DFT results

Within r2SCAN + Landauer transport, the bcc Mo Σ3 (111)[1-10] symmetric tilt GB with Ag at the boundary (taking the place of molybdenum atoms, 1.45 solute atoms per square nanometre) (remark: this method missed its lab check on pure metals' clean boundaries; may not be converged) is found to have a specific resistance added to the clean boundary's of -0.008 fΩ m², a specific resistance of 0.779 fΩ m², a mean electron reflection probability of 48.5 % and a Landauer conductance per area of 0.6231 ×10¹⁵ S/m².
Ti at the (10-12)[1-210] symmetric tilt grain boundary in hcp Ru (substituting for Ru, 5.84 solute atoms per nm²) was studied in r2SCAN + Landauer transport (remark: this method missed its lab check on pure metals' clean boundaries; may not be converged), where its specific resistance added to the clean boundary's equals 0.123 fΩ m², its specific resistance equals 0.667 fΩ m², its mean electron reflection probability equals 53.7 % and its Landauer conductance per area equals 0.8056 ×10¹⁵ S/m².
Ni at the grain boundary of a Σ3 (112)[1-10] symmetric tilt bicrystal of fcc Cu (taking the place of copper atoms, 6.39 solute atoms per square nanometre) was studied in PBEsol + Landauer transport (remark: the same calculation in r2SCAN missed its lab check on pure metals' clean boundaries; the solute hardly binds there; the solute's site lies off the boundary plane; may not be converged), where its specific resistance added to the clean boundary's equals 0.086 fΩ m², its specific resistance equals 0.190 fΩ m², its mean electron reflection probability equals 17.6 % and its Landauer conductance per area equals 0.9297 ×10¹⁵ S/m².